Relaxed structures from a DFT study of Ti on Al's site in LaAlO3 (R-3c)

They can include metastable forms and reference structures, such as a clean host or a free molecule. Learned potentials proposed many of the starting structures, and made any amorphous part.

A periodic cell (Al31La32O96Ti, net moment 1 μB), relaxed in HSE06:
160
Lattice="0 0 -13.1112 0 -12.3987 4.3704 -10.7376 6.1994 4.3704" pbc="T T T"
O -0.184 -4.634 -9.856
La -0.004 -9.264 -9.828
La -2.681 -4.649 -9.833
O -3.932 -2.488 -9.832
O -1.241 -2.144 -9.83
La -5.371 0.003 -9.831
O -2.89 0.007 -9.837
La -8.025 4.62 -9.83
Al -8.044 1.539 -8.738
Al -2.683 1.549 -8.743
O -1.431 -8.693 -7.677
O -4.122 -4.062 -7.671
O -1.436 -3.724 -7.663
La -2.678 -1.548 -7.653
O -6.787 0.576 -7.682
O -1.421 0.607 -7.669
O -2.492 -6.212 -7.624
La -0.002 -6.191 -7.642
O -5.159 -1.569 -7.627
O -4.109 0.928 -7.641
O -7.821 3.049 -7.606
O -9.428 5.151 -7.634
Al -8.036 -4.646 -6.563
Al -2.687 -4.647 -6.56
Al -5.367 -0.004 -6.558
Al 0 0 -6.556
Al -8.031 4.628 -6.54
O -1.258 -10.222 -5.464
O -5.553 -7.738 -5.481
La -2.69 -7.745 -5.461
O -0.213 -7.726 -5.477
O -9.244 -5.585 -5.479
O -3.93 -5.574 -5.454
O -6.602 -5.244 -5.456
O -8.251 -3.091 -5.466
La -5.367 -3.095 -5.47
O -2.892 -3.078 -5.506
La 0 -3.096 -5.467
O -6.627 -0.93 -5.469
O -1.26 -0.919 -5.466
La -8.053 1.544 -5.458
La -2.684 1.549 -5.465
O -5.574 1.563 -5.486
O -3.942 -9.905 -5.449
O -1.252 -5.237 -5.447
O -9.316 -0.609 -5.446
O -3.946 -0.597 -5.44
O -9.28 3.71 -5.429
Al -5.365 -6.199 -4.37
Al 0 -6.199 -4.37
Al -2.688 -1.556 -4.38
Al -8.054 -1.544 -4.367
Al -10.733 3.102 -4.372
Al -5.369 3.1 -4.37
La -5.354 -9.305 -3.271
O -2.493 -9.308 -3.266
La 0 -9.303 -3.274
O -4.11 -7.146 -3.292
O -6.791 -6.83 -3.282
O -1.433 -6.814 -3.277
O -5.188 -4.663 -3.257
La -2.69 -4.66 -3.284
La -8.014 -4.636 -3.26
O -6.792 -2.489 -3.292
O -1.434 -2.536 -3.341
O -4.112 -2.183 -3.28
O -9.473 -2.131 -3.253
O -7.848 0.003 -3.273
La -5.371 -0.005 -3.283
O -2.492 -0.024 -3.258
La -0.01 -0.012 -3.287
O -9.492 2.148 -3.28
O -4.129 2.137 -3.304
O -6.804 2.487 -3.278
O -10.55 4.639 -3.26
La -8.054 4.65 -3.276
O -10.479 -4.585 -3.2
Al -2.683 -7.75 -2.185
Al -10.728 -3.071 -2.166
Al -5.369 -3.1 -2.185
Al -0.009 -3.128 -2.204
Al -8.054 1.551 -2.185
O -0.259 -1.614 -1.17
O -0.188 -10.838 -1.11
O -3.934 -8.686 -1.093
O -6.609 -8.337 -1.067
O -1.245 -8.347 -1.091
La -10.727 -6.187 -1.083
O -8.245 -6.175 -1.113
La -5.367 -6.195 -1.088
O -2.89 -6.202 -1.097
O -1.265 -4.068 -1.118
O -6.626 -4.016 -1.09
O -3.946 -3.711 -1.079
La -2.723 -1.564 -1.111
La -8.048 -1.539 -1.086
O -5.55 -1.537 -1.114
O -9.304 0.614 -1.093
O -3.947 0.63 -1.088
O -6.627 0.946 -1.078
O -8.245 3.109 -1.105
La -5.383 3.106 -1.1
O -9.303 -3.664 -1.03
Al -0.005 -9.301 0.002
Al -2.684 -4.655 -0.004
Al -8.05 -4.643 0.01
Al -5.372 0 0
Ti 0 0 0
Al -8.055 4.65 0.002
O -1.457 -9.909 1.059
O -5.164 -7.762 1.116
La -2.685 -7.743 1.087
O -6.791 -5.602 1.069
O -1.422 -5.591 1.075
O -9.478 -5.281 1.096
O -4.11 -5.27 1.098
O -7.846 -3.121 1.135
La -5.371 -3.105 1.1
O -2.486 -3.108 1.096
O -9.486 -0.963 1.076
O -4.136 -0.955 1.086
O -6.808 -0.625 1.083
O -1.493 -0.614 1.109
O -10.524 1.527 1.106
La -8.048 1.546 1.091
O -5.184 1.539 1.111
O -6.796 3.705 1.079
O -9.48 4.023 1.094
Al -2.707 -10.828 2.169
Al -5.37 -6.195 2.187
Al 0 -6.199 2.185
Al -8.05 -1.552 2.189
Al -2.701 -1.554 2.193
Al -5.369 3.1 2.185
O -2.917 -9.248 3.235
O -1.309 -11.35 3.264
O -6.629 -7.127 3.271
O -1.263 -7.11 3.277
O -9.317 -6.806 3.299
O -3.951 -6.775 3.311
La -8.059 -4.651 3.282
O -5.579 -4.63 3.257
O -9.302 -2.476 3.292
O -6.615 -2.137 3.3
La -10.735 -0.008 3.272
O -8.245 0.012 3.253
O -6.626 2.18 3.276
O -9.307 2.493 3.306
Al -2.693 -7.738 4.367
Al -5.369 -3.1 4.37
La -2.713 -10.819 5.46
O -4.112 -8.38 5.465
O -7.848 -6.207 5.467
La -5.367 -6.202 5.46
O -9.496 -4.056 5.459
O -6.805 -3.711 5.461
O -10.554 -1.566 5.486
La -8.056 -1.55 5.463
O -9.474 0.91 5.463
La -10.734 3.064 5.458

A periodic cell (Al31La32O96Ti, charge +1), relaxed in HSE06:
160
Lattice="0 0 -13.1112 0 -12.3987 4.3704 -10.7376 6.1994 4.3704" pbc="T T T"
O -0.191 -4.654 -9.822
O -3.926 -2.491 -9.822
O -1.239 -2.161 -9.845
O -2.862 -0.004 -9.827
La -8.059 4.646 -9.825
Al -2.684 1.55 -8.741
O -1.434 -8.692 -7.653
O -2.47 -6.215 -7.662
O -4.151 -4.053 -7.657
O -1.438 -3.678 -7.662
La -2.691 -1.49 -7.667
O -6.8 0.614 -7.652
O -7.863 3.101 -7.65
O -4.114 -8.355 -7.64
O -5.181 -1.559 -7.64
O -1.429 0.627 -7.648
O -9.487 0.938 -7.642
O -4.111 0.923 -7.65
La -5.371 3.094 -7.642
O -9.493 5.259 -7.646
Al 0 -9.301 -6.556
Ti -2.684 -4.65 -6.556
Al -5.368 0.002 -6.555
Al -8.053 4.65 -6.556
O -1.258 -10.222 -5.462
O -3.94 -9.926 -5.464
O -5.559 -7.757 -5.454
O -0.187 -7.74 -5.472
O -9.297 -5.582 -5.456
O -6.606 -5.267 -5.475
O -1.218 -5.246 -5.454
O -8.221 -3.099 -5.462
O -6.623 -0.924 -5.46
O -1.255 -0.944 -5.471
O -9.307 -0.62 -5.46
O -3.935 -0.607 -5.458
La -8.045 1.549 -5.469
O -5.553 1.556 -5.471
O -9.292 3.707 -5.464
La -2.678 -7.809 -5.444
O -3.931 -5.621 -5.449
La -5.423 -3.076 -5.444
O -2.899 -3.084 -5.45
Al -5.385 -6.212 -4.356
Al -8.053 -1.55 -4.37
Al -2.688 -1.53 -4.356
Al -10.722 3.112 -4.384
Al -5.369 3.1 -4.37
O -2.507 -9.295 -3.285
O -4.13 -7.138 -3.266
O -6.814 -6.806 -3.276
O -1.443 -6.808 -3.289
O -10.554 -4.656 -3.27
La -8.061 -4.649 -3.271
O -5.178 -4.645 -3.289
O -6.799 -2.48 -3.281
O -1.437 -2.492 -3.285
O -9.483 -2.176 -3.281
O -4.12 -2.154 -3.27
La -10.683 -0.024 -3.297
O -7.886 -0.001 -3.279
La -5.373 0.005 -3.272
O -2.49 0.005 -3.276
O -9.5 2.167 -3.265
O -4.124 2.159 -3.276
O -6.809 2.482 -3.285
O -10.548 4.657 -3.287
La -2.685 -4.649 -3.218
Al -2.686 -7.75 -2.184
Al -5.368 -3.098 -2.184
Al 0.001 -3.101 -2.184
Al -8.052 1.548 -2.185
Al -2.684 1.55 -2.185
O -0.182 -10.855 -1.085
La -2.684 -10.842 -1.085
O -3.927 -8.684 -1.084
O -6.613 -8.359 -1.095
O -1.245 -8.366 -1.103
La -10.735 -6.193 -1.099
O -8.244 -6.201 -1.091
La -5.373 -6.202 -1.088
O -2.865 -6.197 -1.094
O -6.62 -4.038 -1.099
O -1.253 -4.034 -1.094
O -9.307 -3.714 -1.089
O -3.931 -3.72 -1.097
La -8.047 -1.553 -1.085
O -5.554 -1.556 -1.084
La -2.684 -1.545 -1.088
O -0.184 -1.547 -1.099
O -9.292 0.612 -1.083
O -3.929 0.608 -1.091
O -6.611 0.931 -1.104
La -10.689 3.135 -1.074
O -8.223 3.098 -1.089
La -5.373 3.093 -1.099
Al 0 -9.299 0
Al -8.053 -4.65 0
Al -2.684 -4.65 0
Al -10.719 -0.007 0.014
Al -5.369 0 0
Al 0 0 0
Al -8.053 4.65 0
O -1.44 -9.907 1.091
O -5.185 -7.752 1.099
La -2.685 -7.754 1.088
La -8.047 -7.745 1.084
O -6.801 -5.588 1.088
O -1.438 -5.579 1.097
O -9.484 -5.26 1.1
O -4.116 -5.265 1.094
La -10.734 -3.106 1.099
O -7.863 -3.099 1.091
La -5.373 -3.097 1.088
O -2.504 -3.102 1.094
O -9.491 -0.946 1.098
O -4.124 -0.933 1.103
O -6.809 -0.608 1.091
O -1.442 -0.615 1.084
O -10.546 1.545 1.1
La -2.685 1.543 1.085
La -8.047 1.551 1.099
O -5.186 1.556 1.085
O -6.799 3.73 1.095
O -9.489 4.029 1.086
Al -10.736 -6.199 2.185
Al -5.37 -6.198 2.184
Al 0 -6.201 2.184
Al -8.053 -1.55 2.185
Al -2.683 -1.549 2.184
Al -5.371 3.099 2.186
La -2.684 -4.65 3.218
O -1.245 -11.458 3.276
O -2.878 -9.304 3.276
O -6.618 -7.128 3.285
O -1.249 -7.145 3.27
O -9.308 -6.83 3.275
O -3.931 -6.807 3.285
La -8.059 -4.651 3.272
O -5.561 -4.645 3.27
O -9.298 -2.492 3.28
O -6.616 -2.154 3.272
La -10.733 -0.003 3.282
O -8.244 -0.001 3.28
La -5.372 0.007 3.272
O -6.623 2.16 3.27
O -9.305 2.488 3.283
Al -2.681 -7.769 4.356
Al -5.388 -3.092 4.356
Al -8.054 1.55 4.371
La -5.417 -6.235 5.444
La -10.734 -6.192 5.469
O -7.883 -6.198 5.46
O -9.496 -4.031 5.474
O -6.814 -3.711 5.454
O -10.552 -1.544 5.454
La -8.06 -1.546 5.455
La -10.733 3.102 5.459
Al -8.055 -4.648 6.555
La -10.733 -3.105 7.642

A periodic cell (Al31La32O96Ti, charge +1), relaxed in HSE06:
160
Lattice="0 0 -13.1112 0 -12.3987 4.3704 -10.7376 6.1994 4.3704" pbc="T T T"
O -0.178 -4.648 -9.838
O -1.242 -2.161 -9.845
La -5.375 0.001 -9.828
O -2.877 -0.007 -9.824
La 0 0 -9.775
Al -2.685 1.549 -8.741
O -1.428 -8.692 -7.658
O -1.438 -3.715 -7.656
O -5.177 -1.549 -7.65
O -6.798 0.612 -7.657
O -1.43 0.617 -7.65
O -2.501 -6.204 -7.645
La 0 -6.192 -7.641
O -4.123 -4.04 -7.647
La -2.688 -1.553 -7.645
O -9.481 0.925 -7.647
O -4.115 0.94 -7.641
O -7.862 3.094 -7.643
La -5.363 3.096 -7.641
O -9.49 5.23 -7.636
Al -2.684 -4.649 -6.557
Al -5.368 0 -6.556
Al 0 0 -6.557
Al -8.037 4.636 -6.542
O -1.248 -10.244 -5.474
O -3.934 -9.922 -5.471
O -5.54 -7.75 -5.464
La -2.688 -7.743 -5.458
O -0.195 -7.746 -5.459
O -3.927 -5.583 -5.456
O -6.609 -5.263 -5.473
O -1.246 -5.26 -5.466
O -8.242 -3.111 -5.452
La -5.363 -3.097 -5.472
O -2.871 -3.096 -5.47
La 0.001 -3.105 -5.468
La -10.731 -3.041 -5.483
O -6.623 -0.938 -5.47
O -1.248 -0.932 -5.462
O -9.312 -0.629 -5.465
O -3.936 -0.614 -5.458
La -8.051 1.543 -5.458
O -5.56 1.549 -5.463
La -2.689 1.551 -5.468
O -9.294 3.709 -5.456
Al -5.367 -6.198 -4.372
Al 0 -6.2 -4.371
Al -2.684 -1.552 -4.372
Al -8.053 -1.548 -4.371
Al -10.736 3.099 -4.371
Al -5.369 3.1 -4.371
O -2.499 -9.295 -3.288
La 0 -9.294 -3.274
O -4.123 -7.13 -3.271
O -6.814 -6.815 -3.288
O -1.438 -6.807 -3.278
La -2.688 -4.655 -3.285
O -10.521 -4.632 -3.269
La -7.998 -4.625 -3.26
O -5.2 -4.647 -3.281
O -6.797 -2.472 -3.275
O -1.434 -2.494 -3.286
O -9.485 -2.155 -3.27
O -4.113 -2.168 -3.273
O -7.868 0.008 -3.289
La -5.377 0 -3.285
O -2.492 -0.002 -3.271
La 0 0 -3.338
O -9.493 2.167 -3.27
O -4.128 2.159 -3.28
O -6.807 2.492 -3.278
La -8.048 4.648 -3.274
O -10.556 4.654 -3.283
Al -2.684 -7.75 -2.186
Al -10.734 -3.08 -2.172
Al -5.369 -3.1 -2.186
Al -0.003 -3.12 -2.2
Al -8.053 1.55 -2.186
O -0.181 -10.854 -1.09
O -3.93 -8.692 -1.094
O -6.609 -8.358 -1.092
O -1.244 -8.366 -1.102
O -8.245 -6.198 -1.101
La -5.361 -6.2 -1.087
O -2.869 -6.208 -1.083
La 0 -6.207 -1.102
O -6.624 -4.032 -1.1
O -1.252 -4.045 -1.102
O -9.303 -3.706 -1.086
O -3.94 -3.727 -1.097
O -5.537 -1.553 -1.092
La -2.739 -1.574 -1.112
O -0.216 -1.568 -1.104
La -8.049 -1.545 -1.087
O -9.299 0.607 -1.095
O -3.923 0.615 -1.084
O -6.614 0.93 -1.101
O -8.238 3.095 -1.084
La -5.374 3.103 -1.102
Al -0.001 -9.299 -0.002
Al -2.684 -4.652 -0.002
Al -8.053 -4.648 0
Al -5.37 -0.002 0
Ti 0 0 -0.001
O -1.444 -9.908 1.083
O -5.177 -7.748 1.091
La -2.687 -7.743 1.086
O -6.801 -5.586 1.086
O -1.425 -5.571 1.093
O -9.489 -5.268 1.09
O -4.114 -5.262 1.098
La -0.006 -3.159 1.111
O -7.867 -3.104 1.097
La -5.375 -3.103 1.1
O -2.495 -3.089 1.08
O -9.491 -0.94 1.093
O -4.128 -0.936 1.101
O -6.81 -0.617 1.083
O -1.464 -0.594 1.104
O -10.542 1.546 1.087
La -8.049 1.543 1.085
O -5.197 1.55 1.092
O -6.803 3.722 1.099
O -9.489 4.044 1.102
Al -2.7 -10.836 2.17
Al -5.369 -6.2 2.184
Al 0 -6.2 2.184
Al -8.053 -1.55 2.184
Al -2.703 -1.557 2.198
Al -5.369 3.099 2.184
O -1.247 -11.43 3.263
O -2.875 -9.294 3.271
O -6.622 -7.14 3.269
O -1.256 -7.124 3.274
O -9.307 -6.816 3.278
O -3.939 -6.812 3.284
O -5.56 -4.651 3.278
La -2.688 -4.657 3.283
La -8.049 -4.647 3.273
O -9.299 -2.485 3.284
O -3.932 -2.498 3.279
O -6.614 -2.16 3.275
O -8.236 0.004 3.273
O -6.624 2.178 3.277
O -9.309 2.492 3.285
La -8.005 4.614 3.258
Al -8.052 -7.748 4.369
Al -2.686 -7.749 4.369
Al -5.369 -3.1 4.37
Al -8.051 1.549 4.37
La -2.732 -10.813 5.481
O -4.113 -8.378 5.463
O -7.86 -6.193 5.452
La -5.362 -6.2 5.456
O -9.495 -4.039 5.473
O -6.805 -3.702 5.46
O -10.559 -1.552 5.466
La -8.049 -1.543 5.456
Al -8.034 -4.642 6.541
O -9.273 -5.605 7.635
